Simulation summary

| Compound | Symmetry | Case | Theory | Remark | Result |
|---|---|---|---|---|---|
| GaSbNP | No. 156 | - | PBEsol | - | lowest ω$_{opt}$(Γ) (< 0 if imaginary) 34.88 cm^-1 |
| NbVAu$_{2}$ | No. 123 | under biaxial strain of -1.5% in the (110) plane | r2SCAN | - | average volume per atom 16.1 A^3/atom |
| Hf2ZrInC | P4/mmm | - | SG4 | without LO-TO splitting | highest optical phonon frequency at Γ 596 cm^-1 |
| MoIr3 | P63/mmc | +2.4% biaxial strain in the (11-20) plane | HSE06 | without LO-TO splitting | highest optical phonon frequency at Γ 207 cm^-1 |